First-principles data

Task: estimate the DD-PBE0 on HSE06 geometries result for the Ba-Zr pair (BaHf–ZrHf) in baddeleyite-type hafnium oxide (charge -1, spin 1/2, about C1 symmetry, nucleus: O with 1 O at 2.04 Å and 4 Hf at 2.12 to 2.74 Å, with the most spin) (remark: this charge is never the stable one).
Answer: isotropic ¹⁷O hyperfine constant A_iso -82.2 MHz, ¹⁷O dipolar hyperfine coupling T (A∥ = a_iso + 2T) -84.7 MHz, quadrupolar coupling constant χ of oxygen-17 -7.40 MHz and N↑ − N↓ in the atom's Voronoi cell 0.515 electrons

Q: What does r²SCAN+rVV10 give for the band of the C-H stretch of CH bonded to two C and O (one mode per cell) at the reacting site after the step O-HfCl3* + iPrOH → O-HfCl2(OiPr)* + HCl (earlier: HfCl4 binds at O-H and loses Cl as HCl) on α-cristobalite SiO2(101) with 4.9 single silanols per nm² (1.6 nm² cell) (remark: such values missed their lab check in r2SCAN+rVV10; the product may have lower forms)?
A: The harmonic normal-mode frequency is 2997 1/cm, the Morse-corrected vibrational frequency is 2863 1/cm and the harmonic vibrational frequency upon H-to-D isotopic substitution is 2207 1/cm.

Task: estimate the r²SCAN result for interstitially incorporated Zr in amorphous HfO2 (lowest-energy site per supercell, averaged over supercells) (remark: not checked against measurements; a learned potential made the glass; charge or spin leaves the guest in some cells; a charge between them is left out, as it didn't stay on the guest).
Answer: trap level E_t − E_v (3+/+) 3.38 eV

Q: What does optB88-vdW on rev-vdW-DF2 geometries give for an ordered monolayer of the aminosilane C16H34F3NSi (O-H* + R-SiMe2(NMe2) → O-SiMe2R* + HNMe2, R = 12,12,12-trifluorododecyl) on hydroxylated α-Al2O3(0001) slab with 15.3 bridging OH per nm² of surface (2.04 molecules/nm², 2 per cell) (remark: this kind of calculation missed its lab check; such changes were mostly too negative)?
A: The WF shift vs. uncoated substrate (flat-band vacuum-level step) is 0.67 eV.